Q: What does DFT (r2SCAN) give for Ti4PtLi (P4/mmm) (-1.6% biaxial strain in the (110) plane)?
A: The D(E) averaged from about 0.2 eV below to about 0.2 eV above EF is 0.530 states/eV per atom, the energy difference ΔE with respect to the unstrained lattice is 3.740 meV per atom and the mean in-plane stress σ∥ (positive = tensile) is -2.340 GPa.

Task: estimate the DFT (r2SCAN) result for rhombohedral HgCd2Mg2Te5 (R3m, No. 160) (at 3 GPa) (remark: without LO-TO splitting).
Answer: highest optical phonon frequency at Γ 293 cm^-1

Task: estimate the DFT (LDA) result for Ti3AuN (Pm-3m) (+3% biaxial strain in the (001) plane) (remark: doubtful).
Answer: V/N 13.9 Å^3/atom

Q: What does DFT (PBEsol) give for orthorhombic AlB2PAs2 (Imm2, No. 44) (remark: doubtful)?
A: The static dielectric constant ε0 is 11.3.